{"formula": "ZrTaV2Ge2", "sg": "P4mm", "xc": "PBEsol+DMFT", "largest long-lived d-shell local moment in the paramagnetic state [μ_B]": 0.157, "largest instantaneous d-shell magnetic moment [μ_B]": 1.827, "quasiparticle mass renormalisation": 1.131}
{"formula": "Sc3As2S", "sg": "P-3m1", "xc": "HSE06", "D(E) averaged from about 0.2 eV below to about 0.2 eV above EF [states/eV per atom]": 0.245, "Voigt–Reuss–Hill shear modulus [GPa]": 65.46, "aggregate Young's modulus Y (VRH) [GPa]": 159.7, "elastic stiffness coefficient c11 [GPa]": 177.9, "elastic stiffness coefficient c12 [GPa]": 47.93, "elastic stiffness coefficient c13 [GPa]": 59.75}
{"formula": "Al4P3Sb", "sg": "R3m", "case": "-1.2% [0001] uniaxial strain", "xc": "r2SCAN", "avg. transverse strain εT [%]": 0.248}
{"formula": "Ca4Mg", "sg": "I4/m", "xc": "PET-OMAD-S (machine-learned potential)", "enthalpy of formation [eV atom⁻¹]": 0.0}